rev-vdW-DF2 gives an ordered monolayer of the phosphonic acid C11H25O4P (R-PO(OH)2 → RPO3H* + ½ H2, R = 11-hydroxyundecyl) on clean Al(111) (4.15 molecules per nm², 2 per cell) (remark: this kind of calculation missed its lab check; such tilts were far too large) an average angle between the molecular tails and the surface normal of 42 °.